Simulation summary

Within r2SCAN, Be2B2O5 (I-42m) is found to have a theoretical smallest valence-to-conduction band separation at the same k-point of 6.99 eV. LiTlC2O6 (R-3) was studied in HSE06, where its theoretical smallest valence-to-conduction band separation at the same k-point equals 4.36 eV.